Calculated properties

- ordered W0.5Mo0.5SSe (No. 187): PBE+D3(BJ) enthalpy of formation -0.77 eV per atom
- MoSiC2 (R3m): PET-OMat-S (machine-learned potential) (remark: without LO-TO splitting) maximum zone-center phonon frequency (no LO-TO splitting) 760 cm-1
- ordered MnZr0.5Ti0.5O3 (No. 146): rigid-ion Morse (force field) K0 139 GPa
- NiFeCl4 (No. 12), +0.8% uniaxial deformation along [010]: rev-vdW-DF2 a-axis length 11.61 Å, lattice parameter b 3.497 Å, cell length c 6.043 Å, ρ 3.526 g/cm^3, mean nearest-neighbour distance 2.406 Å, shortest Cl–neighbor distance in the first coordination shell 2.400 Å
- SnPbTe2 (No. 166): DFT (PBE) theoretical minimum direct band gap 0.437 eV
- W6Ta (No. 139), under biaxial strain of -1.5% in the (001) plane: WC (remark: doubtful) near-Fermi-level density of states (DOS, window half-width ≈ 0.2 eV) 0.349 states/eV per atom
- AlTiAs (No. 43), under biaxial strain of +1.2% in the (001) plane: DFT (r2SCAN) atomic volume 16.0 A^3/atom
- GaB3N2P2 (No. 25): DFT (r2SCAN) conduction-band effective mass 0.49 m₀
- ordered GaTe0.5Se0.5 (No. 156), pressure: 2 GPa: MACE-MPA-0+D3(BJ) (machine-learned potential) atomic volume 25.5 A^3/atom
- HfSiGe2 (P-4m2): PET-OMAD-S (machine-learned potential) atomic volume 24.0 A^3/atom
- rutile TiO2 (No. 136), under biaxial strain of +2.4% in the (100) plane: DFT (PBEsol) cell length c 3.013 Å, ρ 4.198 g/cm^3, mean nearest-neighbour distance 1.966 Å, shortest O–neighbor distance in the first coordination shell 1.966 Å, first-shell O bond distance (max.) 1.979 Å, out-of-plane strain normal to (100) -2.988 %; vs experimental value: unstrained TiO2 (rutile, P42/mnm): a = 4.593, c = 2.961 Å, density 4.2 g/cm³ (specific gravity)
- Ti2VGeSi5 (No. 107): PET-OMat-S (machine-learned potential) enthalpy of formation -0.33 eV per atom
- ScAgKCsCl6 (No. 216): optB88-vdW (remark: doubtful: it includes the strain energy of another functional's geometry) enthalpy of formation -2.17 eV per atom
- MoReO6, 2D form, lattice fixed to that of WMoO6: DFT (PBE) Fermi-level density of states 0.207 states/eV per atom
- SnBrI, 2D form: DFT (r2SCAN) (remark: doubtful) electron affinity (EA) 3.62 eV
- VTiCl6 (No. 162), -1.6% uniaxial deformation along [0001]: PBE+D3(BJ) average lateral strain 0.258 %
- ordered Y2Hf0.5Zr0.5O5 (No. 38): DFT (PBE) first-shell Y bond distance (max.) 2.452 Å
- ordered Zr0.5Ti0.5Mo2N3 (No. 164), under biaxial strain of +2.25% in the (0001) plane: DFT (PBEsol) atomic volume 10.4 A^3/atom
- AlCuAgPt (No. 47), under biaxial strain of +1% in the (001) plane: DFT (LDA) near-Fermi-level density of states (DOS, window half-width ≈ 0.2 eV) 0.373 states/eV per atom, mean magnitude of the group velocity on the Fermi surface 6.878 10⁵ m/s, ΔE vs. the undeformed cell 1.937 meV atom⁻¹, average in-plane normal stress (+ tensile, − compressive) 2.268 GPa
- VTiHfN3 (No. 107): DFT (r2SCAN) enthalpy of formation -1.65 eV per atom
- NiIrDy2 (No. 225): DFT (r2SCAN) near-Fermi-level density of states (DOS, window half-width ≈ 0.2 eV) 3.555 states/eV per atom, mean magnitude of the group velocity on the Fermi surface 0.998 10⁵ m/s, spin polarization ratio near the Fermi energy -86.54 %, largest atomic spin magnetic moment 4.767 Bohr magnetons
- MnNaK2As2 (No. 72): DFT (PBE) enthalpy of formation -0.38 eV per atom
- BeLu2P2S (P-6m2): DFT (r2SCAN) ρ 5.313 g/cm^3, mean nearest-neighbour distance 2.358 Å, a-axis length 4.027 Å, cell length c 10.08 Å, mean distance between the lutetium site and the 6 closest atoms 2.795 Å
- CrNbN2 (P4/mmm), +1.6% uniaxial strain along [001], other dimensions held: DFT (PBEsol) near-Fermi-level density of states (DOS, window half-width ≈ 0.2 eV) 0.465 states/eV per atom, mean magnitude of the group velocity on the Fermi surface 5.858 10⁵ m/s, spin polarization ratio near the Fermi energy 6.83 %, largest atomic spin magnetic moment 2.180 Bohr magnetons, ΔE vs. the undeformed cell 5.082 meV atom⁻¹, σ (uniaxial, tension positive) 9.966 GPa
- Ni5Co4Fe2Mn (No. 47), +2.4% uniaxial deformation along [001]: r2SCAN+rVV10 near-Fermi-level density of states (DOS, window half-width ≈ 0.4 eV) 0.691 states/eV per atom, spin polarization ratio near the Fermi energy -53.50 %, largest atomic spin magnetic moment 3.224 Bohr magnetons
- MoTiBa2S6 (No. 164): DFT (PBEsol) enthalpy of formation -1.48 eV per atom
- LaLuAl2O6 (R3), +0.5% biaxial strain in the (0001) plane: optB88-vdW (remark: doubtful) directionally averaged hole effective mass (harmonic mean) 1.009 m₀
- Fe (No. 139), under biaxial strain of +2% in the (001) plane: DFT (LDA) near-Fermi-level density of states (DOS, window half-width ≈ 0.4 eV) 1.536 states/eV per atom, largest atomic spin magnetic moment 1.288 Bohr magnetons; vs experimental value: unstrained Fe (γ (fcc), Fm-3m): ordered moment 0.7 μB (for Fe, approximate, metastable γ-Fe at low temperature)
- ZrN (No. 194): LDA (VWN) near-Fermi-level density of states (DOS, window half-width ≈ 0.2 eV) 0.350 states/eV per atom, mean magnitude of the group velocity on the Fermi surface 5.609 10⁵ m/s
- Sn6YLu (No. 123): DFT (r2SCAN) near-Fermi-level density of states (DOS, window half-width ≈ 0.2 eV) 0.480 states/eV per atom
- Zn2SO4 (No. 13): PBE+D3(BJ) a-axis length 5.518 Å, lattice parameter b 4.403 Å, cell length c 8.174 Å, ρ 3.803 g/cm^3, mean nearest-neighbour distance 1.666 Å, conventional unit-cell parameter β 94.01 degrees
- Bi2PS3 (No. 164), pressure: 1 GPa: DFT (LDA) atomic volume 20.9 A^3/atom